gaseous CoO⁺, cation of: cobalt monoxide
functional: ωB97M-V//ωB97X-D3(BJ)
ground-state spin multiplicity (2S + 1): 5

amorphous In-Ga oxide (In:Ga = 1:1), In atom (bonded to 4 O; to 5 O without the defect; 3.55 Å from the defect) at an O vacancy holding two H (charge +2; as one H on metal and a hydroxyl; the missing O was bonded to 1 In and 2 Ga; nearest metals Ga at 1.8 Å, Ga at 1.9 Å, In at 2.4 Å, Ga at 3.4 Å and In at 3.8 Å)
functional: DFT-r2SCAN
remark: not checked against measurements; a learned potential made the glass; without the cell's charged background, about 0.2 eV higher per unit of positive charge; with the core hole its sign may differ
In 1s XPS binding energy shift (initial-state approximation) referenced to the mean of all In sites in the defect-free film: 0.55 eV
change in the atom's initial-state In 1s binding energy on introducing the defect: 0.21 eV